Calculated properties

Within r2SCAN, the (110) surface of Co2PtAl3 (P4/mmm) (7.9 Å film) is found to have a near-Fermi-level density of states (DOS, window half-width ≈ 0.2 eV) of 0.403 states/eV per atom, a spin polarisation near the Fermi level of -29.31 % and a maximum site-projected spin moment of 1.219 μ_B.

Within HSE06, the (10-11) face of Ti6Ni7 (R-3m) (film 4.0 angstroms in thickness) is found to have a near-Fermi-level density of states (DOS, window half-width ≈ 0.2 eV) of 0.728 states/eV per atom.

A (110)-oriented film of YAuCuIn (≈10 Å thick, Au → Cd substitution at the outermost Au sites) was studied in PBEsol, where its near-Fermi-level density of states (DOS, window half-width ≈ 0.2 eV) equals 0.584 states/eV per atom.

The (10-10) face of Nb2Mn3Al (P6_3/mmc) (film 4.2 angstroms in thickness) was studied in HSE06, where its near-Fermi-level density of states (DOS, window half-width ≈ 0.2 eV) equals 0.522 states/eV per atom, its spin polarisation near the Fermi level equals 3.85 % and its maximum site-projected spin moment equals 4.095 μ_B.

The (100) face of Cu8Si (I4/mmm) (film 11.3 angstroms in thickness) was studied in HSE12, where its near-Fermi-level density of states (DOS, window half-width ≈ 0.2 eV) equals 0.231 states/eV per atom.

The (11-20) face of HgAsP (R3m) (film 3.5 angstroms in thickness) was studied in HSE06, where its near-Fermi-level density of states (DOS, window half-width ≈ 0.2 eV) equals 0.363 states/eV per atom.

A (100)-oriented film of CaPdAgSi2 (≈10 Å thick, Ag → Cu substitution at the outermost Ag sites) was studied in PBEsol, where its near-Fermi-level density of states (DOS, window half-width ≈ 0.2 eV) equals 0.533 states/eV per atom.

The (101) face of Zr4CuAs (P4/mcc) (film 6.2 angstroms in thickness) was studied in r2SCAN+SOC, where its near-Fermi-level density of states (DOS, window half-width ≈ 0.2 eV) equals 1.149 states/eV per atom.

The (100) face of Pt4Pd4Bi (I4/mmm) (film 16.9 angstroms in thickness) was studied in HISS, where its near-Fermi-level density of states (DOS, window half-width ≈ 0.2 eV) equals 0.574 states/eV per atom.

Within PBEsol, AgCu2 (I4/mmm) is found to have a near-Fermi-level density of states (DOS, window half-width ≈ 0.2 eV) of 0.289 states/eV per atom and an average v_F of 10.35 10⁵ m/s.

The (0001) face of VPt3 (P6_3/mmc) (film 4.5 angstroms in thickness) was studied in r2SCAN, where its near-Fermi-level density of states (DOS, window half-width ≈ 0.2 eV) equals 1.175 states/eV per atom, its spin polarisation near the Fermi level equals 15.88 % and its maximum site-projected spin moment equals 1.623 μ_B.

A (0001)-oriented film of MnPt2Ni9 (~12 Å slab cut parallel to the {111} planes of the cubic parent structure) was studied in HISS, where its near-Fermi-level density of states (DOS, window half-width ≈ 0.2 eV) equals 0.185 states/eV per atom, its spin polarisation near the Fermi level equals -5.93 % and its maximum site-projected spin moment equals 4.075 μ_B.

Within WC, the (11-20) face of ordered YTe0.5S0.5 (R3m) (film 5.9 angstroms in thickness) is found to have a near-Fermi-level density of states (DOS, window half-width ≈ 0.2 eV) of 0.658 states/eV per atom.

Within HSE06, Sr3Al2Si2 (Immm) is found to have a near-Fermi-level density of states (DOS, window half-width ≈ 0.2 eV) of 0.234 states/eV per atom.

Within SG4, AgCu2Al4 (R-3m) is found to have a near-Fermi-level density of states (DOS, window half-width ≈ 0.2 eV) of 0.286 states/eV per atom.

Within PBEsol, the (100) face of V4Al3 (I4/mmm) (film 7.8 angstroms in thickness) is found to have a near-Fermi-level density of states (DOS, window half-width ≈ 0.2 eV) of 0.901 states/eV per atom.

Within OFR2, the (100) face of Pd4Au2Cu5 (C2/m) (film 12.8 angstroms in thickness) (remark: doubtful) is found to have a near-Fermi-level density of states (DOS, window half-width ≈ 0.2 eV) of 0.395 states/eV per atom.

The (10-11) face of Sc4Ir2Rh (R-3m) (film 7.6 angstroms in thickness) was studied in r2SCAN, where its near-Fermi-level density of states (DOS, window half-width ≈ 0.2 eV) equals 0.679 states/eV per atom.

Within r2SCAN, the (100) face of FeAuZn (P4/nmm) (film 11.8 angstroms in thickness) is found to have a near-Fermi-level density of states (DOS, window half-width ≈ 0.2 eV) of 0.454 states/eV per atom, a spin polarisation near the Fermi level of -34.18 % and a maximum site-projected spin moment of 3.118 μ_B.

Within HSE06, the (100) face of SrIr2Si2 (P4/nmm) (film 8.3 angstroms in thickness) is found to have a near-Fermi-level density of states (DOS, window half-width ≈ 0.2 eV) of 0.447 states/eV per atom.

The (100) face of FeB (Cmcm) (film 5.7 angstroms in thickness) was studied in r2SCAN, where its near-Fermi-level density of states (DOS, window half-width ≈ 0.2 eV) equals 0.523 states/eV per atom, its spin polarisation near the Fermi level equals -45.63 % and its maximum site-projected spin moment equals 2.353 μ_B.

The (10-10) surface of Ba2MgAu6Si (R-3m) (7.8 Å film) was studied in r2SCAN, where its near-Fermi-level density of states (DOS, window half-width ≈ 0.2 eV) equals 0.354 states/eV per atom.

Within PBEsol, the (110) face of MgAgSn (F-43m) (film 13.7 angstroms in thickness) is found to have a near-Fermi-level density of states (DOS, window half-width ≈ 0.2 eV) of 0.482 states/eV per atom.

The (110) surface of MgTaIr2 (P4/mmm) (6.3 Å film) was studied in LDA, where its near-Fermi-level density of states (DOS, window half-width ≈ 0.2 eV) equals 0.849 states/eV per atom.

Within SG4, YZn2Ge2 (Cmcm) is found to have a near-Fermi-level density of states (DOS, window half-width ≈ 0.2 eV) of 0.309 states/eV per atom.

IrCo4 (I4/mmm) was studied in r2SCAN, where its near-Fermi-level density of states (DOS, window half-width ≈ 0.2 eV) equals 0.950 states/eV per atom, its spin polarisation near the Fermi level equals -47.37 % and its maximum site-projected spin moment equals 1.902 μ_B.

Within HSE06, a (001)-oriented film of ScZr2Fe (thickness t ≈ 8 Å (ordered-cell indices)) is found to have a near-Fermi-level density of states (DOS, window half-width ≈ 0.2 eV) of 0.898 states/eV per atom.

The (10-10) face of Ag5Se (P-62m) (film 13.1 angstroms in thickness) was studied in rMS-RPBEl (remark: doubtful), where its near-Fermi-level density of states (DOS, window half-width ≈ 0.2 eV) equals 0.308 states/eV per atom.

Within PBEsol, the (10-11) surface of CaPt6B2 (P6/mmm) (14.4 Å film) is found to have a near-Fermi-level density of states (DOS, window half-width ≈ 0.2 eV) of 0.386 states/eV per atom.

Within HSE06, the (110) surface of TiRu5Si4 (P4/mmm) (4.2 Å film) is found to have a near-Fermi-level density of states (DOS, window half-width ≈ 0.2 eV) of 0.378 states/eV per atom.

Within PBEsol, Hg2NbF6 (P-31m) is found to have a near-Fermi-level density of states (DOS, window half-width ≈ 0.2 eV) of 0.072 states/eV per atom.

Within PBEsol, the (010) surface of Mn6Co5Ge (Cmmm) (12.1 Å film) is found to have a near-Fermi-level density of states (DOS, window half-width ≈ 0.2 eV) of 0.882 states/eV per atom, a spin polarisation near the Fermi level of 26.98 % and a maximum site-projected spin moment of 3.247 μ_B.